Q: What does RPBE//rev-vdW-DF2 give for the reaction Ir(C2H4)2(acac)* + O* → Ir(C2H4)2* + CH3C(O)2CHC(CH3)O* on Ir(111) (acac: acetylacetonate) (remark: this method puts whole depositions too far uphill)?
A: The reaction energy (each species adsorbed separately) is -0.69 eV.

Q: What does r2SCAN+rVV10 give for the Ga₂Se₃/Ga₂Se₃ bilayer with α-In₂Se₃-type layers, sixfold sides facing each other and stacking sequence AbBcA BaCcB (bottom-up stacking notation, uppercase anions) (remark: not checked against measurements)?
A: The valence band maximum relative to the vacuum above (at 0.32 of the way from Γ to M) is -5.038 eV, the share of the valence band maximum on layer 1 from the bottom is 70 %, the share of the valence band maximum on layer 2 from the bottom is 30 %, the conduction band minimum relative to the vacuum above (at Γ) is -3.729 eV, the share of the conduction band minimum on layer 1 from the bottom is 45 % and the share of the conduction band minimum on layer 2 from the bottom is 55 %.